First-principles data

InGaZnO4 in a low-density amorphous state at 5.53 g/cm³, In atom (neighbours O at 2.02, 2.03, 2.05, 2.21 and 2.44 Å; nearest metal Ga at 3.14 Å; 4.86 Å from the defect) at an O vacancy (charge +1; the missing O was bonded to 2 In and 2 Ga; nearest metals Ga at 1.9 Å, In at 2.1 Å, Ga at 2.5 Å, In at 2.6 Å and Ga at 3.4 Å) / HSE06 on r²SCAN geometries (remark: not checked against measurements; a learned potential made the glass; this method's Ga and In couplings were 30 to 70% too small in two measured radicals; the isotropic part lacks core polarization; this form is never the stable one in HSE06) / isotropic ¹¹⁵In hyperfine coupling: 119 MHz / principal ¹¹⁵In hyperfine value (smallest in size): 116 MHz / principal ¹¹⁵In hyperfine value (middle in size): 116 MHz / principal ¹¹⁵In hyperfine value (largest in size): 125 MHz